{"compound": "ZrTa", "space_group": "#164", "method": "EAM (force field)", "remark": "doubtful: it relaxed to a cell whose proportions differ from the given one's by over 8%", "c44 [GPa]": 25.60, "Poisson's ratio ν_H in the Hill approximation": 0.420}
{"compound": "ScIn3O6", "space_group": "R3", "method": "MACE-MPA-0 (machine-learned potential)", "c44 [GPa]": 63.54, "Poisson's ratio ν_H in the Hill approximation": 0.318, "polycrystalline longitudinal elastic wave velocity v_l [km s⁻¹]": 6.239, "transverse wave speed c_T in a polycrystalline solid [km s⁻¹]": 3.224, "Θ_D (elastic) [K]": 457.9}
{"compound": "In₅NP₄", "space_group": "#160", "method": "GFN1-xTB (tight binding)", "c44 [GPa]": 19.93, "Poisson's ratio ν_H in the Hill approximation": 0.337, "estimated Vickers hardness (empirical correlation) [GPa]": 3.636, "polycrystalline longitudinal elastic wave velocity v_l [km s⁻¹]": 4.533, "transverse wave speed c_T in a polycrystalline solid [km s⁻¹]": 2.248, "Θ_D (elastic) [K]": 257.5}
{"compound": "W2TeO9", "space_group": "P-3m1", "method": "PET-OMAD-S (machine-learned potential)", "c44 [GPa]": 204.5, "Poisson's ratio ν_H in the Hill approximation": 0.264, "polycrystalline longitudinal elastic wave velocity v_l [km s⁻¹]": 7.739, "transverse wave speed c_T in a polycrystalline solid [km s⁻¹]": 4.380, "Θ_D (elastic) [K]": 601.8}
{"compound": "Fe₅Co₂Pd₃", "space_group": "#123", "method": "EAM (force field)", "c44 [GPa]": 94.73}
{"compound": "CaGeS₂", "space_group": "#166", "method": "SevenNet-0 (machine-learned potential)", "c44 [GPa]": 40.15}
{"compound": "Ga₆N₅P", "space_group": "#156", "method": "PET-OMat-S (machine-learned potential)", "c44 [GPa]": 73.76}
{"compound": "Pb2SeTe", "space_group": "P4/mmm", "system": "at 1.5 GPa", "method": "PBEsol", "c44 [GPa]": 14.76, "Poisson's ratio ν_H in the Hill approximation": 0.273, "polycrystalline longitudinal elastic wave velocity v_l [km s⁻¹]": 3.322, "transverse wave speed c_T in a polycrystalline solid [km s⁻¹]": 1.855, "Θ_D (elastic) [K]": 197.6}